{"formula": "aqueous-phase oxidative attack of H₂SO₅ on the Ge–Ge bond of a Ge(GeH₃)₃-GeH₃ cluster representing germanium", "case": "1 mol dm⁻³ preassociated etchant, 3 further water molecules treated explicitly, oxidation in one elementary step", "xc": "ωB97M-V/SMD//B3LYP-D4", "remark": "this method missed its lab check; probably too high, as this functional overestimates saddles with a long O-O bond", "electronic energy of the transition state relative to the separated reactants (2 Ge-O bonds form, Ge-Ge breaks, O-O breaks and 2 H transfers) [kJ/mol]": 94.2}